a calculation of effective masses (r2SCAN on HSE06's structure, without spin-orbit coupling) gives tetragonal F4 K3 Tl1 (space group I4/mmm) a hole mass in the lightest direction of 0.56 mₑ, a hole mass in the heaviest direction of 21.48 mₑ, a holes' distance to the next band at their edge of 2.24 eV, an electrons' least distance to the next band, among the states near their edge of 0.51 eV, a holes' least distance to the next band, among the states near their edge of 2.15 eV and a mean mass of the heavier carrier in r2SCAN of 0.95 mₑ.
r²SCAN predicts that monoclinic Ge1 Na1 S4 Y1 (space group P2_1) has a density of 3.06 g/cm³, an energy above competing phases of 24 meV/atom and a cohesive energy of 4.35 eV/atom.
r²SCAN gives A15 Mo3Sn (space group Pm-3n) a theoretical band gap of 0.00 eV.
As measured, CuAlS2 (chalcopyrite, I-42d) has a density of 3.47 g/cm³. r2SCAN+rVV10 gives CuAlS2 (space group P-3m1) a density of 3.42 g/cm³, an energy above competing phases of 154 meV/atom and a cohesive energy of 4.32 eV/atom.
r²SCAN predicts that YIrGe2 (space group Immm) has a magnetic moment of 0.00 μB per atom.
PBEsol predicts that orthorhombic H4 Li1 Na1 Ni1 (space group Pmmm) has a phonon-limited resistivity at 300 K of 10.3 μΩ cm.
r2SCAN+rVV10 gives orthorhombic Cs1 Pd1 Sb2 Tl1 (space group Cmcm) a volume of 33.4 Å³ per atom.
r²SCAN predicts that tetragonal Ga4 K1 Pt4 (space group I422) has a volume of 19.9 Å³ per atom.
r2SCAN+rVV10, averaged at 300 K gives AlS (space group P-3m1) a mean hole mass of 0.77 mₑ.
PBEsol, Reuss's bound at 300 K predicts that tetragonal C1 Mo2 Si2 Sm1 (space group P4/mmm) has a Reuss bulk modulus at 300 K by PBEsol of 179 GPa.
PBEsol gives tetragonal Li1 O3 Sc2 (space group I4_1/amd) a density of 4.00 g/cm³ and a states at Fermi level of 0.19 per eV per atom.
r²SCAN predicts that tetragonal C22 Cd5 Ta22 (space group I4/mmm) has a share of sunlight that a flat surface absorbs of 26 %, a plasmonic quality −ε1/ε2 at 633 nm of 1.26, a reflectance at 633 nm of 74 %, a contrast of the reflectance between polarisations at 633 nm of 9 points, a ratio of the second-greatest to the greatest of the three principal plasma energies of 1 and a transmittance of daylight through a film 10 nm thick of 36 %.